Computed values

Calculations on YLuFe₂In₄ [Amm2, No. 38] with DFT-HSE06 yield an electronic density of states near the Fermi level (within about 0.2 eV) of 0.406 states/eV per atom, a spin polarization near the Fermi level of -16.00 % and a maximum local spin moment of 3.008 μB.